Computed values

Calculations on the (010) surface of ScNbO4 in C2/c (10.5 Å film) with vdW-DF2 (remark: doubtful: the cells may differ in a second way, such as a distortion that only some of them made, so their differences needn't come from the stated change) yield an E_vac − E_CBM of 3.38 eV.
With vdW-DF3-opt2, we obtain for ZnSiO₃ (010) in Pnc2 (slab thickness = 14.4 Å) an E_vac − E_CBM of 4.16 eV.
With r²SCAN+D3(BJ)-ATM, we obtain for ScIn₄N₅ (010) in Cm (slab thickness = 3.5 Å) an E_vac − E_CBM of 3.49 eV.
Calculations on ScGeTaO₆ (100) in P4₂nm (slab thickness = 9.3 Å) with GAM yield an E_vac − E_CBM of 4.90 eV.
With r²SCAN+rVV10, we obtain for aluminum substituting for tin in a sheet of SnAt₂ (substituted fraction x = 1/12) an E_vac − E_CBM of 3.88 eV.
With GGA-PBEsol, we obtain for Tl₃SeF (010) in P2₁/m (slab thickness = 8.5 Å) an E_vac − E_CBM of 2.90 eV.
Calculations on an ultrathin sheet of Hf₂S₃Se in Pm (4-layer-thick film) with rVV10 yield an E_vac − E_CBM of 5.27 eV.
With HSE, we obtain for Ge₂Si (001) in P2/m (H-terminated 9.7 Å slab) an E_vac − E_CBM of 3.31 eV.